DFT results

With r²SCAN molecular dynamics, we obtain for one impact of a neutral 25 eV Cl atom on bare Si(100), with buckled dimers (p(2×2)) (incident along the normal, on a line that passes 1.79 Å from Si at the top and 0.84 Å from Si 1.4 Å below the top, slab at 0 K, depths below the host's highest atom, negative above it) (remark: one trajectory, not a mean) a projectile depth after 32.5 fs of 0.35 Å, a projectile depth after 33.5 fs of 0.43 Å, a projectile depth after 62.6 fs of 1.68 Å, a projectile depth after 143.9 fs of 2.02 Å, a projectile depth after 282.7 fs of 0.66 Å and a projectile depth after 378.7 fs of -1.04 Å.